Compound  Space group  Case  Functional  Shortest N-Si interatomic distance [Å]  off-center displacement of N [Å]
orthorhombic nickel monosilicide (NiSi)  Pnma, #62  As_Si–N_Ni pair with N off-center, MnP type structure, 96-site supercell, 3.21 Å apart, on lattice sites 3.93 Å apart, sharing 1 host neighbour, N beside 3 Si and 1 Ni  r²SCAN  1.80  1.04